[MACE-MPA-0 (machine-learned potential)] Ni₄Mo in No. 87: elastic constant C44 = 125.2 GPa, Poisson's ratio (Hill average) = 0.319, longitudinal speed of sound in a polycrystal = 6.057 km/s, transverse speed of sound in a polycrystal = 3.122 km/s, elastic Debye temperature = 457.6 K
[r²SCAN] MgHg4Zn3S8 in P3m1, neutral Hg vacancy (site 4 of 4), 48-atom cell (remark: doubtful: the moment doesn't fit the electron count, so bands are partly filled on this k-mesh): net spin moment of the cell = 0.526 μB, largest spin moment on one atom = 0.174 μB
[r²SCAN+rVV10] Sn₂InAu₄ in No. 55 (remark: doubtful): density of states within about 0.4 eV of the Fermi level = 0.294 states/eV per atom
[r²SCAN] SnNi₈As₂(100) surface in No. 2, 4.1 Å thin film: mean distance to the nearest neighbour = 2.331 Å, distance between the film's outermost nuclei = 3.095 Å, shortest distance between two atoms = 2.265 Å